First-principles data

## VTaSe₅ in I4mm, at 3 GPa
PBE results
density of states within about 0.2 eV of the Fermi level: 0.641 states/eV per atom
largest spin moment on one atom: 0.003 μB

## L12-ordered PdFe₃, P = 3 GPa, initial structure Pm-3m
RPBE results
net moment: 2.10 μB per atom

## Al₂TaTi in Pmmm, at 6 GPa
WC results
density of states within about 0.2 eV of the Fermi level: 0.630 states/eV per atom
mean Fermi velocity: 4.217 10⁵ m/s

## cubic perovskite ZrBaO₃, shear strain of +2.25% between the [001] and [110] directions
rigid-ion Morse (force field) results
energy relative to the unstrained cell: 1.934 meV/atom
shear stress: 1.864 GPa